Simulation summary

## gaseous PdBr2, name: palladium dibromide
ωB97X-D3(BJ) results
Pd-Br distance (center to ligand): 2.293 Å
Br-Pd-Br angle: 93 degrees